Simulation summary

Compound; Symmetry; Case; Functional; Remark; Calculated E_g [eV]
ScInO3; R-3; -; GW (G₀W₀@PBE); -; 4.45
HfTiNi₂Si₂; R3m, no. 160; -0.5% biaxial strain in the (0001) plane; HSE06; -; 0.96
TaMo₃S₅Te₃; Pm, no. 6; -; LDA; -; 0.00
ZnAl₂SnN₄; Pm, no. 6; -; HSE06; -; 2.17
monoclinic CaGe₂O₅; -; -; r2SCAN; -; 3.36
Rh₄NiCu₅; P3m1, no. 156; +0.5% biaxial strain in the (0001) plane; HISS; -; 0.00
KBaP; F4̄3m, no. 216; -2.4% biaxial strain in the (110) plane; DD-r2SCANH; -; 2.22
Sb₃GaN₄; P3m1, no. 156; -; LDA; doubtful: it relaxed to a cell whose proportions differ from the given one's by over 8%; 0.27